* Fdd2 Au2O3(010)/Pmc21 InGaN2(100) [wurtzite (11-20)] stack: r2SCAN+rVV10 work of separation 2.31 J/m², shortest distance across 1.27 Å, interface dipole 1.83 eV
* Im-3m Li(110)/I41/amd Sn(100) stack: r2SCAN+rVV10 work of separation 1.56 J/m², shortest distance across 2.76 Å, contact potential -0.787 eV
* I-42d CuAlSe2(101)/P63/mmc MoSe2(0001) stack: r2SCAN+rVV10 work of separation 0.222 J/m², shortest distance across 2.52 Å, interface dipole 0.154 eV
* P63/mmc Hf2S(0001)/P4/mbm Mo3B2(201) stack: r2SCAN+rVV10 work of separation 4.88 J/m², shortest distance across 2.33 Å, contact potential -0.244 eV